| formula | space group | case | theory | resistivity from phonons at 300 K (in the basal plane) [μΩ cm] | resistivity from phonons at 300 K (along c) [μΩ cm] | electron-phonon coupling constant λ | electrons' mean free path at 300 K [nm] |
|---|---|---|---|---|---|---|---|
| Mg<sub>2</sub>ScZn<sub>6</sub> | P6/mmm | on the lattice of Mg2TiZn6 | DFT-PBEsol | 19.10 | 15.65 | 0.495 | 6.308 |
| TiTaCN | R-3m | - | DFT (r2SCAN) | 20.89 | 52.60 | 0.747 | 4.456 |
| AgTi | P-6m2 | - | DFT (r2SCAN) | 52.41 | 206.8 | 0.562 | 3.405 |
| Ca<sub>2</sub>SrZn<sub>3</sub> | P4/mmm | - | DFT (r2SCAN) | 20.28 | 28.67 | 0.486 | 5.790 |
| CuRu<sub>4</sub>Ti<sub>3</sub> | R-3m | - | DFT (r2SCAN) | 25.68 | 30.83 | 0.419 | 6.593 |
| CuMoTi | P4/nmm | - | DFT (r2SCAN) | 11.01 | 20.43 | 0.262 | 9.881 |
| PtRh<sub>2</sub> | P-3m1 | - | DFT-PBEsol | 6.263 | 7.603 | 0.414 | 6.233 |
| Pd<sub>3</sub>Zn | P-6m2 | - | DFT (r2SCAN) | 4.931 | 6.121 | 0.161 | 20.62 |
| As<sub>3</sub>Hf<sub>2</sub>Si | P-4m2 | - | DFT (r2SCAN) | 23.55 | 135.1 | 0.452 | 7.303 |
| LaCu2Zn3 | P6/mmm | - | DFT (r2SCAN) | 20.14 | 16.57 | 0.430 | 6.794 |
| GeInN<sub>2</sub>Nb<sub>4</sub> | P-6m2 | - | DFT (r2SCAN) | 34.38 | 158.2 | 0.902 | 3.145 |
| Y2PdAg | P4/mmm | - | DFT (r2SCAN) | 17.60 | 18.63 | 0.479 | 5.571 |
| AgAlPd<sub>2</sub> | P4/mmm | - | DFT (r2SCAN) | 5.181 | 3.655 | 0.185 | 26.11 |
| Al<sub>2</sub>InZr | P4/mmm | - | DFT (r2SCAN) | 16.41 | 14.15 | 0.550 | 6.915 |
| CHf<sub>3</sub>N<sub>3</sub>Nb | P4/mmm | - | DFT (r2SCAN) | 20.58 | 46.51 | 1.072 | 3.324 |
| IrTa<sub>2</sub> | I4/mcm | - | DFT (r2SCAN) | 81.82 | 76.92 | 0.730 | 1.898 |